Calculated properties

## amorphous Zn₂₃.₇In₁₂.₄W₅.₄O₅₈.₅
r2SCAN+rVV10 results
remark: a learned potential made the glass
ρ: 6.324 g/cc
elastic modulus: 80.6 GPa
average cation coordination: 4.78
average bond length: 2.028 Å
ΔE_form: -1.77 eV/atom